Formula, Symmetry, Case, Functional, Remark, me* [m₀]
ZrSnS4, Pmn21, "ultrathin sheet, 2-layer-thick film", rev-vdW-DF2, doubtful: the gap is so narrow that the bands may be inverted, 0.38